La3Pd3Al (130) surface (Cmcm, #63) | r²SCAN | surface energy γ 0.97 J/m^2
LaPtAl3 (I4mm) | r²SCAN | volume per atom 20.4 Å3/atom
Zn2TaN3 (Cmc21), (100) surface | r2SCAN+rVV10 | EA (semi-local DFT) 3.23 eV | semilocal ionization energy 5.86 eV
Y15Bi16NiO48 (P1) | HSE | theoretical band gap 1.50 eV
arsenopyrite-type OsAsS | r2SCAN, with the LDA for the positron | defect-free positron lifetime τ_bulk 162 ps
Co5Al4Si (P4/mmm), (110) surface | r²SCAN | surface energy γ 2.13 J/m^2
V9O17 (10-4) surface (P-1, #2) | r2SCAN+U (remark: with the H2O split) | E_ads(H2O) on a metal or metalloid ion -1.58 eV | ΔΔE_ads(CO − H2O) at a metal/metalloid ion site 0.58 eV
PbMg7Zn16S24 (Pm, #6) | r2SCANh | ΔHf -1.17 eV per atom
BaCu4As2 (0001) surface (R-3m, #166) | the study of adsorption in HSE06+D4 (starting from r2SCAN's structures) | adsorption energy of hydrogen from HSE06 with the D4 dispersion correction -0.64 eV | CO adsorption energy (HSE06+D4) -0.45 eV | hydrogen adsorption energy minus CO adsorption energy from HSE06 with the D4 dispersion correction -0.19 eV
HfPtSi (Pnma, #62) | DFT-LDA | ΔHf -1.17 eV per atom
Pt3Sb4Se2 (0001) surface (P31m, #157) | r²SCAN | CO adsorption energy (r2SCAN) -0.21 eV
Sc2Au2Sn (P4/mbm, #127) | r2SCAN+rVV10 | shear modulus 48 GPa | modulus of elasticity 125 GPa
Ba3Zn2Ga (C2/c) | r²SCAN | total magnetic moment per atom 0.00 μB/atom
HfTaGaC (P-3m1), (0001) surface | r²SCAN | energy of oxygen adsorption with the regularized-restored SCAN (r²SCAN) functional -3.834 eV
Fe3Pt2 (I4/mmm, #139) | r²SCAN | volume per atom 13.6 Å3/atom
YWC2 (102) surface (Pnma, #62) | GGA-PBEsol | surface energy γ 2.04 J/m^2